Simulation summary

Q: What does DFT (r2SCAN) give for the (210) facet of tetragonal rutile SnO₂?
A: The E_surf is 1.61 J/m².

Q: What does r2SCAN+rVV10 give for the (011) surface of Mg2BiN (Imma)?
A: The E_surf is 0.76 J/m².

Task: estimate the DFT (r2SCAN) result for the (102) surface of Y3ZnIn2 (P4/mmm).
Answer: E_surf 1.12 J/m²

Task: estimate the DFT (r2SCAN) result for the (100) facet of cubic Ti₄O₃N (Pm-3m).
Answer: E_surf 1.06 J/m²

Task: estimate the DFT (r2SCAN) result for the (111) surface of HfP2S6 (Fdd2) (remark: may be polar).
Answer: E_surf 0.17 J/m²

Q: What does DFT (r2SCAN) give for the (100) facet of monoclinic C₂H₇B₇P₂ICl (P2₁/c)?
A: The E_surf is 0.03 J/m².

Task: estimate the DFT (r2SCAN) result for the (023) facet of orthorhombic Zr₃S (Cmcm).
Answer: E_surf 1.63 J/m²

Task: estimate the r2SCAN+rVV10 result for the (101) facet of orthorhombic Sb₂Se₂S (Pnma).
Answer: E_surf 0.25 J/m²

Task: estimate the DFT (r2SCAN) result for the (0001) facet of trigonal Sc₃CuGa₂ (P-3m1).
Answer: E_surf 1.42 J/m²

Task: estimate the DFT (r2SCAN) result for the (100) facet of triclinic CuV₂O₆ (P-1).
Answer: E_surf 0.54 J/m²

Task: estimate the DFT (r2SCAN) result for the (112) facet of tetragonal Ni₂PdP (I-4) (spin-unpolarized).
Answer: E_surf 1.63 J/m²

Task: estimate the DFT (r2SCAN) result for the (010) facet of monoclinic CaHoV₂O₆ (Pc).
Answer: E_surf 1.34 J/m²

Q: What does DFT (r2SCAN) give for the (110) surface of stannite Cu2ZnGeSe4 (I-42m)?
A: The E_surf is 0.48 J/m².

Task: estimate the DFT (r2SCAN) result for the (114) facet of orthorhombic Sc₃Ni₃Ga (Cmcm) (spin-unpolarized).
Answer: E_surf 1.56 J/m²

Task: estimate the r2SCAN+rVV10 result for the (110) surface of LiBH3 (C2/m).
Answer: E_surf 0.25 J/m²

Task: estimate the DFT (r2SCAN) result for the (10-2) facet of monoclinic Na₂AgF₄ (P2₁/c).
Answer: E_surf 0.28 J/m²

Task: estimate the DFT (r2SCAN) result for the (100) facet of tetragonal SrLa₂Te₄ (I-42d) (alternative slab cut) (remark: may be polar).
Answer: E_surf 0.64 J/m²

Q: What does DFT (r2SCAN) give for the (102) facet of orthorhombic Cs₂RuO₄ (Pnma)?
A: The E_surf is 0.22 J/m².

Task: estimate the DFT (r2SCAN) result for the (211) facet of cubic Si₃As₄ (P-43m) (remark: may be polar).
Answer: E_surf 0.85 J/m²

Q: What does DFT (r2SCAN) give for the (100) facet of cubic CaCu₃Ni₄O₁₂ (Im-3)?
A: The E_surf is 1.97 J/m².

Task: estimate the DFT (r2SCAN) result for the (011) surface of Ba13Nb14O42 (P-1).
Answer: E_surf 1.39 J/m²

Q: What does DFT (r2SCAN) give for the (100) facet of tetragonal Ag₂MgGeO₄ (I-4)?
A: The E_surf is 1.00 J/m².

Q: What does r2SCAN+rVV10 give for the (110) facet of orthorhombic MgSiAsP (I2₁2₁2₁)?
A: The E_surf is 0.94 J/m².

Q: What does r2SCAN+U give for the (310) facet of cubic Ni₂TiO₄ (Fd-3m)?
A: The E_surf is 1.79 J/m².